Calculated properties

At the SG4 level, intermetallic Pt₆InAl [P4/mmm, No. 123] shows a formation energy of -0.5 eV/atom.
According to vdW-DF-C09, calcium mercury germanide (CaHgGe) [P6₃mc, No. 186] (remark: doubtful: it includes the strain energy of another functional's geometry) has a formation energy of -0.7 eV/atom.
At the DFT-LDA level, intermetallic Co₂Ag₃Al₃ [P4/mmm, No. 123] (remark: doubtful: it includes the strain energy of another functional's geometry) shows a formation energy of -0.1 eV/atom.
At the PET-OMAD-S (machine-learned potential) level, intermetallic Rb₃KMg₂Pb₂ [Pm, No. 6] shows a formation energy of -0.1 eV/atom.
According to HSE06 hybrid DFT, intermetallic RuNiAl₂ [P4/mmm, No. 123] (remark: doubtful: it includes the strain energy of another functional's geometry) has a formation energy of -0.9 eV/atom.
At the DFT (PBEsol) level, strontium zirconium iron germanide (SrZrFe₄Ge₄) [C2/m, No. 12] shows a formation energy of -0.3 eV/atom.
At the DFT (PBEsol) level, cesium potassium manganese oxide (CsK₂MnO₄) [I4̄2m, No. 121] shows a formation energy of -1.7 eV/atom.
At the DFT-LDA level, BeGa₂SiN₄ [I4̄2m, No. 121] (remark: doubtful: it includes the strain energy of another functional's geometry) shows a formation energy of -1.1 eV/atom.
According to HSE06 hybrid DFT, magnesium silver zinc selenide (MgAgZn₂Se₄) [P1, No. 1] (remark: doubtful: it includes the strain energy of another functional's geometry) has a formation energy of -0.7 eV/atom.
At the HSE06 hybrid DFT level, intermetallic MoRuCo [P2₁/m, No. 11] (remark: doubtful: it includes the strain energy of another functional's geometry) shows a formation energy of 0.3 eV/atom.
At the DFT (PBEsol) level, intermetallic Fe₂MnNi₄ [Imm2, No. 44] (remark: doubtful) shows a formation energy of 0.0 eV/atom.
According to HSE06 hybrid DFT, CSe2 [P-3m1] (remark: doubtful: it includes the strain energy of another functional's geometry) has a formation energy of 1.6 eV/atom.